Simulation summary

transition-state theory on HSE06-D3(BJ)//r2SCAN+rVV10 gives the reaction AlCH3(g) + H* → AlH(CH3)* (insertion in a surface bond) at a surface Si atom on (112̄0) face of 4H-SiC terminated by hydrogen (in-plane supercell area of 1.07 nm²) (remark: not checked against measurements) a log10 of the barrier-crossing rate in s⁻¹ per vacant site from the gas phase at 1100 °C and 1 Torr of 0.8, a log10 of the barrier-crossing rate in s⁻¹ per vacant site from the gas phase at 1350 °C and 1 Torr of 1.2, a log10 of the barrier-crossing rate in s⁻¹ per vacant site from the gas phase at 1600 °C and 1 Torr of 1.5, a log10 k for the surface reaction of the adsorbed reactant (k in s⁻¹, 1100 °C) of 7.7, a log10 k for the surface reaction of the adsorbed reactant (k in s⁻¹, 1350 °C) of 8.3 and a log10 k for the surface reaction of the adsorbed reactant (k in s⁻¹, 1600 °C) of 8.8.